Crystal  Space group  Theory  Remark  Result
Ca2MgPt2  Immm  r2SCAN + Boltzmann transport  this method missed its lab check  phonon-limited electron mean free path at 295 K along the a axis, calculated as ρλ divided by the phonon-limited resistivity 16.1 nm; λb at 295 K, electron mean free path from (ρλ)_b/ρph,b 15.2 nm; electron mean free path λ along c at 295 K, from the ρλ product and the phonon-limited resistivity 16.0 nm; current-weighted electron mean free path along the a axis at 295 K 17.3 nm; current-weighted average electronic mean free path in the b direction at 295 K 16.7 nm; current-weighted electron mean free path along the c axis at 295 K 17.9 nm
NiAs-type IrSn  P6_3/mmc, hexagonal  RPBE + Boltzmann transport  the same calculation in r2SCAN missed its lab check  phonon-limited electron mean free path at 295 K along the a axis, calculated as ρλ divided by the phonon-limited resistivity 11.9 nm; electron mean free path λ along c at 295 K, from the ρλ product and the phonon-limited resistivity 7.87 nm; current-weighted electron mean free path along the a axis at 295 K 12.3 nm; current-weighted electron mean free path along the c axis at 295 K 9.76 nm
LiPd  P-6m2  r2SCAN + Boltzmann transport  this method missed its lab check  phonon-limited electron mean free path at 295 K along the a axis, calculated as ρλ divided by the phonon-limited resistivity 39.2 nm; electron mean free path λ along c at 295 K, from the ρλ product and the phonon-limited resistivity 36.5 nm; current-weighted electron mean free path along the a axis at 295 K 41.3 nm; current-weighted electron mean free path along the c axis at 295 K 40.5 nm
CaAg  Cmcm, orthorhombic  RPBE + Boltzmann transport  the same calculation in r2SCAN missed its lab check  phonon-limited electron mean free path at 295 K along the a axis, calculated as ρλ divided by the phonon-limited resistivity 13.6 nm; λb at 295 K, electron mean free path from (ρλ)_b/ρph,b 13.6 nm; electron mean free path λ along c at 295 K, from the ρλ product and the phonon-limited resistivity 15.6 nm; current-weighted electron mean free path along the a axis at 295 K 15.7 nm; current-weighted average electronic mean free path in the b direction at 295 K 16.0 nm; current-weighted electron mean free path along the c axis at 295 K 16.8 nm
TiAl3-type TaPd3  -  RPBE + Boltzmann transport  the same calculation in r2SCAN missed its lab check  phonon-limited electron mean free path at 295 K along the a axis, calculated as ρλ divided by the phonon-limited resistivity 14.5 nm; electron mean free path λ along c at 295 K, from the ρλ product and the phonon-limited resistivity 13.4 nm; current-weighted electron mean free path along the a axis at 295 K 15.2 nm; current-weighted electron mean free path along the c axis at 295 K 15.1 nm
CaCu5  P6/mmm, hexagonal  PBEsol + Boltzmann transport  the same calculation in r2SCAN missed its lab check  phonon-limited electron mean free path at 295 K along the a axis, calculated as ρλ divided by the phonon-limited resistivity 18.3 nm; electron mean free path λ along c at 295 K, from the ρλ product and the phonon-limited resistivity 17.8 nm; current-weighted electron mean free path along the a axis at 295 K 20.2 nm; current-weighted electron mean free path along the c axis at 295 K 18.2 nm
CaCu5-type SrCu5  -  RPBE + Boltzmann transport  the same calculation in r2SCAN missed its lab check  phonon-limited electron mean free path at 295 K along the a axis, calculated as ρλ divided by the phonon-limited resistivity 11.6 nm; electron mean free path λ along c at 295 K, from the ρλ product and the phonon-limited resistivity 12.7 nm; current-weighted electron mean free path along the a axis at 295 K 13.9 nm; current-weighted electron mean free path along the c axis at 295 K 13.1 nm
B2 NiAl  Pm-3m, cubic  r2SCAN + Boltzmann transport  this method missed its lab check  electron mean free path λ at 295 K, from the ρλ product and the phonon-limited resistivity 13.8 nm; current-weighted electron MFP at 295 K 19.7 nm